DFT results

Formula	Case	Theory	Remark	Result
H2(ads) → 2 H(ads) on Al/Ni-terminated NiAl(110), N(CH3)2 precoverage 4.3 nm⁻²	0.94 nm² cell	RPBE//rev-vdW-DF2	the barrier may be far too high, as the path may not begin at the reactant's lowest pose; any barrier to entering the layer is left out	energy of the transition state relative to the gas-phase reactant 0.61 eV
bond cleavage in (CH3)3CNH2* yielding CH3C(CH2)(CH3)NH2* and H* on the (111) facet of Ir after preadsorption of 1.9 C5H4Et per nm²	1.61 nm² cell	RPBE//rev-vdW-DF2	any barrier to entering the layer is left out	energy of the transition state relative to the gas-phase reactant 1.34 eV
HCOOH(ads) → CHOH(ads) + O(ads) on Mo(110) at a PF3 precoverage of 3.6 nm⁻²	1.12 nm² cell	r²SCAN+rVV10//rev-vdW-DF2	the same calculation in rev-vdW-DF2 missed its lab check on clean surfaces' barriers; any barrier to entering the layer is left out	energy of the transition state relative to the gas-phase reactant -1.67 eV
scission of SiH3N(CH3)2* into N(CH3)2* and SiH3* on Si-terminated MoSi2 (112) in its tetragonal form, precovered with 14.5 F atoms per nm²	1.24 nm² cell	rev-vdW-DF2	this method missed its lab check on clean surfaces' barriers; the layer has a lower arrangement that the search missed; the barrier may be too high, as the path starts above the reactants' lowest state; the surface itself rearranges; the layer rearranges into a higher form than its reference, and a lower one may exist; may include a further rebuilding of the surface	energy of the transition state relative to the gas-phase reactant 2.04 eV; energy of the transition state less that on the clean surface, both relative to the gas 2.88 eV
reaction CoH(PF3)4* → CoH(PF3)3* + PF3* on Si-terminated CoSi2(111) precovered with 2.7 N(CH3)2 per nm²	1.49 nm² cell	RPBE//rev-vdW-DF2	-	energy of the transition state relative to the gas-phase reactant 2.43 eV; energy of the transition state less that on the clean surface, both relative to the gas 0.36 eV
the reaction Si2Cl6* → SiCl2SiCl3* + Cl* on Si-terminated C54-TiSi2(111) precovered with 8.8 Br per nm²	1.36 nm² cell	rev-vdW-DF2	this method missed its lab check on clean surfaces' barriers; the layer has a lower arrangement that the search missed; the barrier may be too high, as the path starts above the reactants' lowest state; the surface itself rearranges; counts from the reactant's rearranged layer; the top may be too high, as its layer is in a higher form than the reactant's; the search may have missed a lower arrangement of the layer; may include a further rebuilding of the surface; the layer is metastable; the barrier may be too low, as DFT didn't follow the whole path	energy of the transition state relative to the gas-phase reactant 2.63 eV
the reaction Ta(CH3)3Cl2* → Ta(CH3)2Cl2* + CH3* on Al-terminated Al3Ta(110) precovered with 17.9 Ta per nm²	1.4 nm² cell	optB88-vdW//rev-vdW-DF2	the same calculation in rev-vdW-DF2 missed its lab check on clean surfaces' barriers; DFT didn't follow the whole path; further bonds break past the saddle	energy of the transition state relative to the gas-phase reactant -4.99 eV
CH3CH2OH* → CH3CH2O* + H* step on the (0001) facet of Ru precovered with 1.3 DMBD per nm²	1.59 nm² cell, dmbd: 2,3-dimethylbutadiene	optB88-vdW//rev-vdW-DF2	the same calculation in rev-vdW-DF2 missed its lab check on clean surfaces' barriers; any barrier to entering the layer is left out	energy of the transition state relative to the gas-phase reactant -0.08 eV